According to PBEsol ΔSCF on r2SCAN+rVV10 geometries, a surface Mo atom (bonded to 10 Mo, and to Cl and Al of the adsorbate; 0.1 Å above the adsorbate-free surface's top heavy atom; one of 2 alike) beside reacted AlMeCl2 (split into CH3Al (on Mo) and 2 × Cl (on Mo)) on pristine Mo(110) (coverage 0.89 per nm²) (remark: its lab check passed, but had no case like this; other products may be lower) has a Mo 3d5/2 binding energy (referenced to the Fermi level, calibrated to one measured line) of 227.68 eV and a ΔBE(Mo 3d5/2) vs. the substrate peak of -0.22 eV.